- scheelite-type NaBiW2O8 [I-4]: r²SCAN band gap pressure coefficient -37.2 meV/GPa, calculated change in band gap per unit volumetric strain 2.95 eV, modulus of hydrostatic compression 79.3 GPa